DFT results

Within r2SCAN+rVV10, an N atom (bonded to 2 C and Si, and to Mo of the surface) of intact adsorbed SiH3(NiPr2) on Mo(110) (clean surface) (areal coverage of 0.89 per square nanometer) (remark: at best metastable, as a reacted form is lower) is found to have a bonded N–C distance of 1.51 Å, a bonded N–Si distance of 1.85 Å, a N–Mo bond length to the surface of 2.43 Å and a height relative to the topmost heavy atom of the surface before adsorption of 2.5 Å. An N atom (bonded to 2 C and Sb; one of 3 alike) of gaseous tris(dimethylamido)antimony (Sb(NMe2)3) (molecule in isolation) was studied in r2SCAN+rVV10, where its bonded N–C distance equals 1.45 Å and its bonded N–Sb distance equals 2.03 Å. Within r2SCAN+rVV10, an N atom (in C2H6N; bonded to 2 C, and to Ti of the surface) of the adsorbed product of the step SiMe3(NMe2) → SiMe3* + NMe2* on clean TiN(100) (areal coverage of 0.86 per square nanometer) (remark: the product may have lower forms) is found to have a bonded N–C distance of 1.44 Å, a N–Ti bond length to the surface of 1.97 Å and a height relative to the topmost heavy atom of the surface before adsorption of 2.1 Å. An N atom (in C2H6N; bonded to 2 C, and to 2 Ir of the surface) of the adsorbed product of the step SiMe3* → SiMe2* + Me* (earlier: SiMe3(NMe2) dissociates at its bond to NMe2) on bare Ir(111) (coverage 0.98 per nm²) was studied in r2SCAN+rVV10 (remark: the product may have lower forms), where its bonded N–C distance equals 1.47 Å, its minimum N–Ir bond distance to the substrate equals 2.11 Å, its longest N–Ir bond length to the surface equals 2.15 Å and its height relative to the topmost heavy atom of the surface before adsorption equals 1.8 Å. Within r2SCAN+rVV10, an N atom (in C10H31N5Ta; bonded to 2 C and Ta; one of 4 alike) of reacted Ta(NMe2)5 (turned into C10H31N5Ta (with H from the slab, on Hf and O)) on hydroxylated monoclinic HfO2(-111), with 2.3 terminal OH and 2.3 bridging OH per nm² (coverage 0.76 per nm²) (remark: other products may be lower) is found to have a bonded N–C distance of 1.45 Å, a bonded N–Ta distance of 2.06 Å and a height relative to the topmost heavy atom of the surface before adsorption of 2.4 Å. P on Si's site next to interstitial N in 4H-SiC (space group P63mc) (4H polytype, charge 0, Cs symmetry) was studied in r2SCAN meta-GGA, where its length of the defect's N-C bond equals 1.421 Å, its length of the defect's P-N bond equals 1.567 Å and its net spin magnetic moment equals 0 Bohr magnetons. Within r2SCAN+rVV10, an N atom (bonded to 2 C and As; one of 3 alike) of gaseous tris(dimethylamino)arsine (As(NMe2)3) (molecule in isolation) is found to have a bonded N–C distance of 1.45 Å and a bonded N–As distance of 1.85 Å. An N atom (in C2H6N; bonded to 2 C, and to 2 Ru of the surface) of the adsorbed product of the step Ti(NMe2)4 → Ti(NMe2)3* + NMe2* on Ru(0001) (clean surface) (areal coverage of 0.99 per square nanometer) was studied in r2SCAN+rVV10 (remark: the product may have lower forms), where its bonded N–C distance equals 1.46 Å, its minimum N–Ru bond distance to the substrate equals 2.11 Å, its longest N–Ru bond length to the surface equals 2.21 Å and its height relative to the topmost heavy atom of the surface before adsorption equals 1.8 Å. An N atom (in C8H24N4Ta; bonded to 2 C and Ta; one of 3 alike) of reacted Ta(NMe2)5 (split into C8H24N4Ta (on Co and Si) and C2H6N (on Si)) on pristine CoSi<sub>2</sub>(111) terminated by a complete Si–Co–Si triple layer (areal coverage of 0.91 per square nanometer) was studied in r2SCAN+rVV10 (remark: other products may be lower), where its bonded N–C distance equals 1.45 Å, its bonded N–Ta distance equals 2.01 Å and its height relative to the topmost heavy atom of the surface before adsorption equals 3.1 Å. An N atom (in a molecule with no bond to the surface; bonded to 3 C; accepting an H bond from O) of intact adsorbed NEt3 on α-cristobalite SiO<sub>2</sub>(101) with 4.9 Q³ silanols/nm² (areal coverage of 0.61 per square nanometer) was studied in r2SCAN+rVV10, where its bonded N–C distance equals 1.48 Å, its H···A distance as acceptor A in O–H···A equals 1.51 Å and its height relative to the topmost heavy atom of the surface before adsorption equals 2.1 Å. An N atom (bonded to 2 C and Sn; one of 4 alike) of gaseous tetrakis(dimethylamido)tin (Sn(NMe2)4) (isolated molecule) was studied in r2SCAN+rVV10, where its bonded N–C distance equals 1.45 Å and its bonded N–Sn distance equals 2.03 Å. An N atom (in C8H24N4Zr; bonded to 2 C and Zr; one of 3 alike) of reacted Zr(NMe2)4 (split into C6H18ClN3Zr (with Cl from the slab, with no bond to the surface) and C2H6N (on Si)) on Cl/Si(100)-(2×1) (1 ML, one Cl per dimer atom) (areal coverage of 0.85 per square nanometer) was studied in r2SCAN+rVV10 (remark: other products may be lower), where its bonded N–C distance equals 1.45 Å, its bonded N–Zr distance equals 2.04 Å and its height relative to the topmost heavy atom of the surface before adsorption equals 2.8 Å. An N atom (in C6H18N3Si; bonded to 2 C and Si, and to Co of the surface; one of 2 alike) of reacted SiH(NMe2)3 (split into C6H18N3Si (on Co) and H (on Co)) on Co(0001) (clean surface) (areal coverage of 1.19 per square nanometer) was studied in r2SCAN+rVV10 (remark: other products may be lower), where its bonded N–C distance equals 1.47 Å, its bonded N–Si distance equals 1.82 Å, its N–Co bond length to the surface equals 2.15 Å and its height relative to the topmost heavy atom of the surface before adsorption equals 2.3 Å. An N atom (bonded to 2 C and Hf; one of 2 alike) of intact adsorbed HfCp(NMe2)3 on amorphous InGaZnO<sub>4</sub> with a surface OH density of 6.9 nm⁻² (areal coverage of 0.86 per square nanometer) was studied in r2SCAN+rVV10 (remark: one small patch, and a learned potential made the glass; the surface is metastable, as it has a lower form), where its bonded N–C distance equals 1.45 Å, its bonded N–Hf distance equals 2.06 Å and its height relative to the topmost heavy atom of the surface before adsorption equals 3.1 Å. Within r2SCAN+rVV10, an N atom (in C2H6N; bonded to 2 C, and to Al of the surface) of the adsorbed product of the step Hf(NMe2)4 → Hf(NMe2)3* + NMe2* on bare Al(111) (coverage 0.91 per nm²) (remark: the product may have lower forms) is found to have a bonded N–C distance of 1.44 Å, a N–Al bond length to the surface of 1.84 Å and a height relative to the topmost heavy atom of the surface before adsorption of 2.4 Å. Within r2SCAN+rVV10, an N atom (bonded to 2 C and Si) of intact adsorbed SiH(NMe2)3 on clean AlN(10-10) (areal coverage of 1.08 per square nanometer) (remark: at best metastable, as a reacted form is lower) is found to have a bonded N–C distance of 1.45 Å, a bonded N–Si distance of 1.71 Å and a height relative to the topmost heavy atom of the surface before adsorption of 4.4 Å.